Calculated properties

Crystal & Space group & Functional & Result \\
\hline
orthorhombic HfMg$_{5}$ & Cmmm & PET-MAD-S 1.6 (machine-learned potential) & arithmetic mean of the Voigt and Reuss shear moduli 25.58 GPa; polycrystalline Young's modulus (Hill) 65.26 GPa; Poisson's ratio (Hill) 0.276; polycrystalline longitudinal sound velocity 4.679 km/s; polycrystalline transverse sound velocity 2.603 km/s; Debye temperature from elastic constants 308.0 K \\
RuAl7 & Fmmm & DFT-PBEsol & arithmetic mean of the Voigt and Reuss shear moduli 64.89 GPa; polycrystalline Young's modulus (Hill) 164.4 GPa; Poisson's ratio (Hill) 0.267; polycrystalline longitudinal sound velocity 7.134 km/s; polycrystalline transverse sound velocity 4.024 km/s; Debye temperature from elastic constants 540.2 K \\
tetragonal Ti$_{2}$N$_{2}$O & I4/mmm & WC & arithmetic mean of the Voigt and Reuss shear moduli 42.16 GPa; polycrystalline Young's modulus (Hill) 117.3 GPa; elastic tensor component C$_{11}$ 218.0 GPa; elastic tensor component C$_{12}$ 187.7 GPa; elastic tensor component C$_{13}$ 136.2 GPa \\
tetragonal Fe$_{7}$Ga & I4/mmm & MACE-MPA-0 (machine-learned potential) & arithmetic mean of the Voigt and Reuss shear moduli 81.58 GPa; polycrystalline Young's modulus (Hill) 213.0 GPa; elastic tensor component C$_{11}$ 314.4 GPa; elastic tensor component C$_{12}$ 79.13 GPa; elastic tensor component C$_{13}$ 154.3 GPa; elastic tensor component C$_{33}$ 237.1 GPa \\
TiAgAl2 & P4mm & PET-OMat-S (machine-learned potential) & arithmetic mean of the Voigt and Reuss shear moduli 28.68 GPa; polycrystalline Young's modulus (Hill) 78.59 GPa; elastic tensor component C$_{11}$ 151.4 GPa; elastic tensor component C$_{12}$ 61.23 GPa; elastic tensor component C$_{13}$ 93.73 GPa; elastic tensor component C$_{33}$ 109.2 GPa \\
rhombohedral Zn$_{6}$MgS$_{6}$Se & R3m & PET-OMat-S (machine-learned potential) & arithmetic mean of the Voigt and Reuss shear moduli 29.49 GPa; polycrystalline Young's modulus (Hill) 76.83 GPa; elastic tensor component C$_{11}$ 113.6 GPa; elastic tensor component C$_{12}$ 44.41 GPa; elastic tensor component C$_{13}$ 36.43 GPa; elastic tensor component C$_{33}$ 122.5 GPa \\
cubic Ra$_{2}$LaMoO$_{6}$ & Fm$\bar{3}$m & PET-MAD-S 1.6 (machine-learned potential) & arithmetic mean of the Voigt and Reuss shear moduli 69.11 GPa; polycrystalline Young's modulus (Hill) 170.5 GPa; elastic tensor component C$_{11}$ 252.9 GPa; elastic tensor component C$_{12}$ 33.42 GPa; elastic tensor component C$_{44}$ 50.26 GPa; Poisson's ratio (Hill) 0.233 \\
tetragonal cadmium diarsenide & I4$_{1}$22 & DFT-PBEsol & arithmetic mean of the Voigt and Reuss shear moduli 20.32 GPa; polycrystalline Young's modulus (Hill) 53.02 GPa; elastic tensor component C$_{11}$ 50.88 GPa; elastic tensor component C$_{12}$ 38.75 GPa; elastic tensor component C$_{13}$ 37.01 GPa \\
orthorhombic Ti$_{3}$Ir$_{2}$NiInAl$_{2}$ & Amm2 & SevenNet-l3i5 (machine-learned potential) & arithmetic mean of the Voigt and Reuss shear moduli 41.02 GPa; polycrystalline Young's modulus (Hill) 112.9 GPa; Poisson's ratio (Hill) 0.377; polycrystalline longitudinal sound velocity 4.774 km/s; polycrystalline transverse sound velocity 2.123 km/s; Debye temperature from elastic constants 287.2 K \\
monoclinic BeZnTe$_{2}$ & Cm & PET-OMat-S (machine-learned potential) & arithmetic mean of the Voigt and Reuss shear moduli 29.14 GPa; polycrystalline Young's modulus (Hill) 73.00 GPa; Poisson's ratio (Hill) 0.253; polycrystalline longitudinal sound velocity 4.087 km/s; polycrystalline transverse sound velocity 2.351 km/s; Debye temperature from elastic constants 262.5 K \\
Y4GaSi3 & Cm & PET-OMat-S (machine-learned potential) & arithmetic mean of the Voigt and Reuss shear moduli 57.40 GPa; polycrystalline Young's modulus (Hill) 139.6 GPa; highest Gamma-point phonon wavenumber of the calculated cell 321.1 1/cm; ΔE$_{mix}$ vs. Cmcm YGa and Cmcm YSi -11.17 meV atom⁻¹; Poisson's ratio (Hill) 0.216; polycrystalline longitudinal sound velocity 5.774 km/s \\
monoclinic CaGeTe$_{2}$ & Pm & DFT-PBEsol & arithmetic mean of the Voigt and Reuss shear moduli 19.43 GPa; polycrystalline Young's modulus (Hill) 49.37 GPa; Poisson's ratio (Hill) 0.270; polycrystalline longitudinal sound velocity 3.444 km/s; polycrystalline transverse sound velocity 1.932 km/s \\
tetragonal NbPt$_{4}$ & I4/m & MACE-MPA-0 (machine-learned potential) & arithmetic mean of the Voigt and Reuss shear moduli 89.60 GPa; polycrystalline Young's modulus (Hill) 240.4 GPa; elastic tensor component C$_{11}$ 351.4 GPa; elastic tensor component C$_{12}$ 199.2 GPa; elastic tensor component C$_{13}$ 213.2 GPa; elastic tensor component C$_{33}$ 326.3 GPa \\
hexagonal HgZn$_{2}$S$_{3}$ & P6$_{3}$mc & PET-OMat-S+D3(BJ) (machine-learned potential) & arithmetic mean of the Voigt and Reuss shear moduli 25.91 GPa; polycrystalline Young's modulus (Hill) 68.99 GPa; elastic tensor component C$_{11}$ 98.47 GPa; elastic tensor component C$_{12}$ 51.17 GPa; elastic tensor component C$_{13}$ 46.76 GPa; elastic tensor component C$_{33}$ 130.1 GPa \\
monoclinic CaBiS$_{2}$Cl & C2/m & SevenNet-l3i5 (machine-learned potential) & arithmetic mean of the Voigt and Reuss shear moduli 11.98 GPa; polycrystalline Young's modulus (Hill) 30.88 GPa; Poisson's ratio (Hill) 0.289; polycrystalline longitudinal sound velocity 3.089 km/s; polycrystalline transverse sound velocity 1.682 km/s; Debye temperature from elastic constants 185.4 K \\
tetragonal ZrSn$_{2}$Ga & I4/mmm & PET-OMAD-S (machine-learned potential) & arithmetic mean of the Voigt and Reuss shear moduli 28.98 GPa; polycrystalline Young's modulus (Hill) 78.29 GPa; elastic tensor component C$_{11}$ 127.5 GPa; elastic tensor component C$_{12}$ 93.40 GPa; elastic tensor component C$_{13}$ 49.90 GPa; elastic tensor component C$_{33}$ 146.5 GPa \\